DFT results

Compound  Symmetry  Case  Theory  Result
TiNbN2  P4/mmm  -  DFT (PBEsol)  average DOS within approximately ±0.2 eV of the Fermi level 0.465 states/eV per atom; mean magnitude of the group velocity on the Fermi surface 7.817 10⁵ m/s
B2 MgLa  Pm-3m  -3% biaxial strain in the (001) plane  DFT (PBE)  average DOS within approximately ±0.2 eV of the Fermi level 1.058 states/eV per atom; mean magnitude of the group velocity on the Fermi surface 3.586 10⁵ m/s; energy relative to the unstrained structure 7.904 meV per atom; average in-plane normal stress (+ tensile, − compressive) -1.295 GPa